Simulation summary

Calculations on ZrSn2SSe5 (space group P3m1, trigonal) (same cell size and shape as TiSn2SSe5) with r2SCAN+rVV10 (remark: without LO-TO splitting) yield a highest Γ-point phonon frequency of 332 cm⁻¹.
With PET-MAD-S 1.6 (machine-learned potential), we obtain for Ba3SrGa4Si4 (space group P-6m2) (-2.25% uniaxial strain along [0001]) (remark: without LO-TO splitting) a highest Γ-point phonon frequency of 350 cm⁻¹.